[hybrid DFT (HSE06)] ZrHfLi₄Na₄O₈ in P1̄: calculated energy band gap = 5.01 eV
[rVV10] PtHfSSe₃ in Pm (remark: doubtful: the gap is so narrow that the bands may be crossed or inverted): calculated energy band gap = 0.12 eV